DFT results

anatase (titanium(IV) oxide), nitrogen incorporated on the oxygen sublattice, total spin moment of 0 μB in the +1 charge state and 1 μB in the 0 charge state, with a metastable structure in the +1 charge state / HISS (remark: one charge is never the lowest (negative U); a lower electronic state was found; such barriers missed their lab check, and real ones can be far lower) / ΔEb for electron capture, q = +1 (classical, from potential energy curves along the configuration coordinate) 1.12 eV / Marcus-theory energy barrier to electron capture, initial charge +1 1.22 eV